Compound & Space group & Functional & Calculated band gap [eV] \\
\hline
SrY2PtO6 & P2_1/c & hybrid DFT (HSE06) & 3.82 \\
Ca5Sb3Br & P63/mcm & r2SCAN+rVV10 & 0.17 \\